compound; symmetry; system; theory; result
LaScP₂; -; slab cut parallel to the (112̄0) plane, ~12 Å thick, indexed on the ordered crystal's axes, outermost La replaced by Y; vdW-DF3-opt1; density of states within about 0.2 eV of the Fermi level 0.359 states/eV per atom
lanthanum diarsenide; P2₁/c, monoclinic; (001) slab, 15.2-Å-thick slab; HSE; surface energy 1.00 J/m2
Ca₂AgN; Cmcm, orthorhombic; -; r2SCAN+D3(BJ); volume 19.7 Å³/atom
RbCaCO3F; P-6m2; (11-20) surface, 7.7 Å film; HSE; "mean distance to the nearest neighbour 1.793 Å; distance between the film's outermost nuclei 7.192 Å; shortest distance between two atoms 1.259 Å"